Calculated properties

amorphous Te0.73Ge0.27
functional: DFT (r2SCAN)
remark: a learned potential made the glass
static dielectric constant: 26.283

amorphous Al58Si36Zr6 oxide
functional: DFT (r2SCAN)
remark: a learned potential made the glass
static dielectric constant: 7.140

amorphous Si89La6P5 oxide
functional: DFT (r2SCAN)
remark: a learned potential made the glass
static dielectric constant: 4.707

amorphous Sn70Mg30 oxide
functional: DFT (r2SCAN)
remark: a learned potential made the glass
static dielectric constant: 13.535

amorphous Al48Hf26Ba16Si10 oxide
functional: DFT (r2SCAN)
remark: a learned potential made the glass
static dielectric constant: 12.215

amorphous Si64B24Ca12 oxynitride with 33% N
functional: DFT (r2SCAN)
remark: a learned potential made the glass
static dielectric constant: 6.196

amorphous Si0.52Y0.29K0.13Ca0.06O1.6
functional: DFT (r2SCAN)
remark: a learned potential made the glass
static dielectric constant: 8.555

amorphous In0.81Zr0.12Ga0.07O1.56
functional: DFT (r2SCAN)
remark: a learned potential made the glass
static dielectric constant: 18.898

amorphous Zr63La37 oxide
functional: DFT (r2SCAN)
remark: a learned potential made the glass
static dielectric constant: 22.859

amorphous Te0.69Ge0.22In0.09
functional: DFT (r2SCAN)
remark: a learned potential made the glass
static dielectric constant: 29.080

amorphous Hf0.44Si0.35Ti0.21O2
functional: DFT (r2SCAN)
remark: a learned potential made the glass
static dielectric constant: 12.368

amorphous Ta0.9Lu0.1O2.4
functional: DFT (r2SCAN)
remark: a learned potential made the glass
static dielectric constant: 19.998

amorphous In59Sn24Si17 oxide
functional: DFT (r2SCAN)
remark: a learned potential made the glass
static dielectric constant: 13.337

amorphous Hf0.51Al0.3La0.19O1.75
functional: DFT (r2SCAN)
remark: a learned potential made the glass
static dielectric constant: 17.373

amorphous Ge40Si13Se47
functional: DFT (r2SCAN)
remark: a learned potential made the glass
static dielectric constant: 15.577

amorphous Sn72Mg28 oxide
functional: DFT (r2SCAN)
remark: a learned potential made the glass
static dielectric constant: 12.942

amorphous As0.45Se0.4In0.15
functional: DFT (r2SCAN)
remark: a learned potential made the glass
static dielectric constant: 17.176

amorphous hafnium zirconium oxide (Zr/(Hf+Zr) = 0.36)
functional: DFT (r2SCAN)
remark: a learned potential made the glass
static dielectric constant: 21.071

amorphous Zn0.65Ga0.23Al0.12O1.18
functional: DFT (r2SCAN)
remark: a learned potential made the glass
static dielectric constant: 10.821

a-In$_{12.5}$Zn$_{11.4}$Sn$_{11}$Zr$_{4.3}$O$_{60.8}$
functional: DFT (r2SCAN)
remark: a learned potential made the glass
static dielectric constant: 17.135

amorphous Ta0.59Ge0.21Hf0.2O2.29
functional: DFT (r2SCAN)
remark: a learned potential made the glass
static dielectric constant: 13.750

amorphous Al65Na35 oxide
functional: DFT (r2SCAN)
remark: a learned potential made the glass
static dielectric constant: 7.218

amorphous Se0.81S0.11Sn0.08
functional: DFT (r2SCAN)
remark: a learned potential made the glass
static dielectric constant: 8.318

amorphous silicon-nitrogen-hydrogen (71 at.% Si, 18 at.% N and 11 at.% H, mass density 2.318 g cm⁻³)
functional: DFT (r2SCAN)
remark: a learned potential made the glass
static dielectric constant: 12.916

amorphous Hf0.51Ti0.27Al0.22O1.89
functional: DFT (r2SCAN)
remark: a learned potential made the glass
static dielectric constant: 18.428

amorphous As30Se39S31
functional: DFT (r2SCAN)
remark: a learned potential made the glass
static dielectric constant: 9.000

amorphous silicon lanthanum potassium oxide (Si0.77La0.13K0.1O1.785)
functional: DFT (r2SCAN)
remark: a learned potential made the glass
static dielectric constant: 6.261

amorphous Sn34In31Zn30Hf5 oxide
functional: DFT (r2SCAN)
remark: a learned potential made the glass
static dielectric constant: 15.799

amorphous Si69Sr31 oxynitride with 60% N
functional: DFT (r2SCAN)
remark: a learned potential made the glass
static dielectric constant: 10.120

amorphous Zn0.39Sn0.37In0.24Ox
functional: DFT (r2SCAN)
remark: a learned potential made the glass
static dielectric constant: 16.478

amorphous Te0.87Ge0.13
functional: DFT (r2SCAN)
remark: a learned potential made the glass
static dielectric constant: 31.631

amorphous Hf63Lu19Zr10Ta8 oxide
functional: DFT (r2SCAN)
remark: a learned potential made the glass
static dielectric constant: 17.467